Simulation summary

Crystal	Space group	Case	Method	Result
monoclinic gallium(III) oxide	-	O self-interstitial (Oᵢ), charge +1, spin 1/2, about C1 symmetry	r2SCAN on HSE06 geometries	net spin on all the Ga atoms -0.01 electrons; net spin on all the O atoms 1.01 electrons
IGZO	P2/m	Zn–H complex (Zn_Ga–Hᵢ), Ga and Zn ordered in rows, charge +1, spin 1/2, about C1 symmetry	r2SCAN on HSE06 geometries	net spin on all the Ga atoms -0.01 electrons; net spin on all the H atoms 0.00 electrons; net spin on all the In atoms -0.01 electrons; net spin on all the O atoms 0.93 electrons; net spin on all the Zn atoms 0.09 electrons